hexagonal ordered W₀.₂₅Mo₀.₇₅Se₂ (P-6m2, hexagonal), Ta_Mo center (site 2 of 2), 1 in every 9 substituted
functional: SevenNet-0+D3(BJ) (machine-learned potential)
energy of substitution: -0.28 eV

B2 IrAl, Sn_Al center, 1 in every 16 substituted
functional: GGA-PBEsol
energy of substitution: 3.09 eV

carbon (C), F_C center in a sheet, biaxially strained in plane by +3.2%, doped at 1 in 32
functional: GGA-PBEsol
energy of substitution: 4.56 eV

BiSbSTe2, Pb substituting for Bi in a sheet, 1 in 4
functional: GGA-PBEsol
remark: doubtful: it includes the strain energy of another functional's geometry
energy of substitution: 0.60 eV

tetragonal SiGe₂C (P-4m2, tetragonal), Ga_Si center, 1 in every 8 substituted
functional: PET-MAD-S 1.6 (machine-learned potential)
energy of substitution: 0.11 eV

trigonal Sn₂SiGe₃ (P3m1, trigonal), In_Sn center (next to 3 Ge and 1 Sn), 1 in every 12 substituted
functional: PET-MAD-S 1.6 (machine-learned potential)
energy of substitution: -0.13 eV

monoclinic ordered SnS₁.₅Se₀.₅ (P2/m, monoclinic), Bi_Se center, 1 in every 4 substituted
functional: PBE+D3(BJ)
energy of substitution: 1.41 eV

tetragonal Mg₂CdZnO₄ (P4/mmm, tetragonal), N_O center (next to 2 Cd and 4 Mg), 1 in every 16 substituted
functional: r2SCAN+D3(BJ)-ATM
energy of substitution: 4.77 eV

SnGe7 (Pmm2), As substituting for Sn, 1 in 4
functional: LDA
remark: doubtful
energy of substitution: 0.22 eV

monoclinic ordered Ge₂.₅Si₀.₅N₄ (Pm, monoclinic), C_N center (site 2 of 8), 1 in every 16 substituted
functional: revPBE+D3(BJ)
remark: doubtful: it includes the strain energy of another functional's geometry
energy of substitution: 2.68 eV

BP (Imm2), Ge substituting for P, under -1.2% of biaxial strain in the (110) plane, 1 in 16
functional: GGA-PBEsol
remark: doubtful
energy of substitution: 2.02 eV

monoclinic FeNi₃B₄ (Pm, monoclinic), Co_Fe center, 1 in every 4 substituted
functional: r²SCAN
remark: doubtful: it includes the strain energy of another functional's geometry
energy of substitution: -0.01 eV

triclinic MgMn₄O₆ (P-1, triclinic), Fe_Mn center (site 1 of 2), 1 in every 12 substituted
functional: GGA-PBEsol
energy of substitution: 0.84 eV

orthorhombic CdZnSiO₄ (I2₁2₁2₁, orthorhombic), Al_Si center, 1 in every 4 substituted
functional: PBE+D3
remark: doubtful: it includes the strain energy of another functional's geometry
energy of substitution: 2.19 eV

monoclinic ordered CdSe₀.₈Te₀.₂ (Cm, monoclinic), Bi_Cd center (next to 4 Se), 1 in every 15 substituted
functional: r²SCAN
remark: doubtful: it includes the strain energy of another functional's geometry
energy of substitution: 2.29 eV

cubic rhenium trioxide, Cl_O center, 1 in every 24 substituted
functional: SevenNet-0 (machine-learned potential)
energy of substitution: 2.34 eV

orthorhombic MgAl₃ (Cmmm, orthorhombic), Zn_Al center (next to 8 Al and 4 Mg), 1 in every 24 substituted
functional: GGA-PBE
remark: doubtful: it includes the strain energy of another functional's geometry
energy of substitution: 0.04 eV

alpha-cristobalite SiO2 (P41212), B substituting for Si, 1 in 8
functional: PBE+D3
remark: doubtful: it includes the strain energy of another functional's geometry
energy of substitution: 3.60 eV

ZrVC2 (P4/mmm), P substituting for C (next to 4 V and 2 Zr), 1 in 16
functional: r²SCAN
remark: doubtful: it includes the strain energy of another functional's geometry
energy of substitution: -0.04 eV

cubic zinc sulfide, N_S center, 1 in every 16 substituted
functional: PBE+D3
remark: doubtful: it includes the strain energy of another functional's geometry
energy of substitution: 3.19 eV

Mg2Cu3Zn (R-3m), Li substituting for Zn, 1 in 4
functional: GGA-PBE
remark: doubtful
energy of substitution: 0.37 eV

cubic Na₃OCl (Pm-3m, cubic), S_Cl center, 1 in every 8 substituted
functional: r²SCAN
energy of substitution: 2.52 eV

monoclinic W₃MoSe₄Te₄ (Pm, monoclinic), Cl_Te center (site 3 of 4), 1 in every 8 substituted
functional: r2SCAN+rVV10+SOC
remark: doubtful: it includes the strain energy of another functional's geometry
energy of substitution: -0.86 eV

potarite (PdHg) (P4/mmm), In substituting for Hg, 1 in 16
functional: GGA-PBE
remark: doubtful
energy of substitution: -0.65 eV

monoclinic W₂MoSi₆ (C2/m, monoclinic), Bi_Si center (next to 2 Mo, 5 Si and 3 W), 1 in every 30 substituted
functional: r2SCAN+rVV10
remark: doubtful: it includes the strain energy of another functional's geometry
energy of substitution: 4.31 eV

rhombohedral Cd₄SSeTe₂ (R3m, rhombohedral), Ga_Cd center (next to 3 Se and 1 Te), 1 in every 16 substituted
functional: LDA
remark: doubtful: it includes the strain energy of another functional's geometry
energy of substitution: 0.74 eV

TiAl (C2/m), V substituting for Ti, 1 in 18
functional: r2SCAN+rVV10
remark: doubtful: it includes the strain energy of another functional's geometry
energy of substitution: 0.61 eV

monoclinic Si₇Ge₆Sn (Cm, monoclinic), B_Si center (site 6 of 7), 1 in every 21 substituted
functional: GGA-PBE
energy of substitution: 0.88 eV

cubic strontium hexaboride (SrB₆) (Pm-3m, cubic), La_Sr center, 1 in every 8 substituted
functional: SCAN
remark: doubtful: it includes the strain energy of another functional's geometry
energy of substitution: -0.92 eV

rhombohedral ordered Mg₀.₅Hg₀.₅S (R3m, rhombohedral), P_S center (next to 1 Hg and 3 Mg), 1 in every 14 substituted
functional: PET-OMat-S (machine-learned potential)
energy of substitution: 2.43 eV

NbC (I4/mmm), B substituting for C, under +1.6% of biaxial strain in the (001) plane, 1 in 16
functional: BLYP
remark: doubtful: it includes the strain energy of another functional's geometry
energy of substitution: 0.24 eV

gallium telluride (GaTe), Sb_Te center in a sheet, 1 in every 18 substituted
functional: PET-OMat-S (machine-learned potential)
energy of substitution: 1.02 eV